Li4Ti3O8 [F222], metal: Li, role: cathode
functional: r2SCAN+U
V_avg (vs. Li, lower cutoff 1.5 V): 1.75 V
gravimetric Li capacity (1.5 V lower cut-off): 34 mAh/g
volume change on Li uptake down to 1.5 V: 2 %

FrFeF₆ [R3̄]
functional: r2SCAN+U
V_avg (vs. Li, lower cutoff 1.5 V): 3.87 V
gravimetric Li capacity (1.5 V lower cut-off): 341 mAh/g
volume change on Li uptake down to 1.5 V: 8 %

Cu₂PO₄ [I4̄2m]
functional: vdW-DF3-opt2
V_avg (vs. Li, lower cutoff 1.5 V): 3.42 V
gravimetric Li capacity (1.5 V lower cut-off): 362 mAh/g
share of the capacity that could be charge-compensated by complete reduction of copper: 100 %

KLiPbCl₆ [R3]
functional: r2SCAN+rVV10
V_avg (vs. Li, lower cutoff 1.5 V): 3.05 V
gravimetric Li capacity (1.5 V lower cut-off): 230 mAh/g
volume change on Li uptake down to 1.5 V: 5 %

CaBiF₇ [P2₁2₁2]
functional: r2SCAN meta-GGA
V_avg (vs. Li, lower cutoff 1.5 V): 3.92 V
gravimetric Li capacity (1.5 V lower cut-off): 351 mAh/g
volume change on Li uptake down to 1.5 V: 16 %

beta-cupric pyrophosphate, metal: Li, role: cathode
functional: r2SCAN meta-GGA
V_avg (vs. Li, lower cutoff 1.5 V): 3.13 V
gravimetric Li capacity (1.5 V lower cut-off): 467 mAh/g
volume change on Li uptake down to 1.5 V: 33 %